First-principles data

- D0a Ni3Nb: r²SCAN Δa/a (%) per 1% ΔV/V 0.34, Δb/b (%) per 1% ΔV/V 0.34, Δc/c_0 in percent at a ΔV/V_0 of 1% 0.33
- InCu2F6 in Pnnm: r²SCAN minimum Cu–F interatomic distance 1.97 Å, minimum In–F interatomic distance 2.08 Å
- ZnCdSe2 in I-42d: r2SCAN+rVV10 root-mean-square displacement of Cd along one axis at 0 K 0.046 Å, root-mean-square displacement of Zn along one axis at 0 K 0.050 Å, root-mean-square displacement of Se along one axis at 0 K 0.044 Å
- LiN3·H2O in P63/mcm: r²SCAN (remark: has imaginary modes) maximum imaginary frequency in the phonon spectrum (given as negative) -47 cm^-1, phonon cut-off frequency ν_max 3576 cm^-1, highest Γ-point LO phonon wavenumber 3576 cm^-1
- RuSrF6 in P-1, calculated at 300 K: r²SCAN constant-volume heat capacity 2.72 MJ/(m³ K)
- Tutton salt Tl2Ni(SO4)2·6H2O: r2SCAN+U (remark: without LO-TO splitting) ω_max(Γ) 3493 cm^-1
- CdSrAsH in P63mc: r²SCAN phonon cut-off frequency ν_max 1275 cm^-1, average phonon frequency 299 cm^-1, first-moment Debye temperature 574 K, largest phonon band gap 486 cm^-1, vibrational energy at 0 K 55.6 meV/atom, c_V(298 K) 0.294 J/g·K
- Li2O2 (dilithium peroxide) in P-6m2, holes: r2SCAN + SOC highest power factor normalised by the relaxation time at 300 K 15 ×10¹⁰ W/(m K² s), highest power factor normalised by the relaxation time at 600 K 39 ×10¹⁰ W/(m K² s), highest power factor normalised by the relaxation time at 900 K 62 ×10¹⁰ W/(m K² s)
- Ag2AsOF5 in Imm2: r²SCAN (remark: has imaginary modes) ε_∞ 2.37, index of refraction 1.54, birefringence Δn 0.040, sub-bandgap reflectance 0.045, electronic dipole polarizability 11.5 Å³ per formula unit, highest infrared-active longitudinal optical mode frequency 841 cm^-1
- Ba2RuO5 in I4mm: r²SCAN average volume per atom 17.4 Å³ per atom
- SrRuO3 in Cm: PBEsol+U highest infrared-active longitudinal optical mode frequency 732 cm^-1
- K2Pt(CN)6 (potassium hexacyanoplatinate) in P-31m, conduction-band electrons: HSE06 + SOC (remark: The electrons are so heavy that they may hop rather than move in bands, which the calculation assumes) Seebeck coefficient (1e+18 cm⁻³ doping, 600 K) -789 uV/K, Seebeck coefficient (1e+19 cm⁻³ doping, 600 K) -591 uV/K, Seebeck coefficient (1e+20 cm⁻³ doping, 600 K) -392 uV/K, Seebeck coefficient (1e+21 cm⁻³ doping, 600 K) -188 uV/K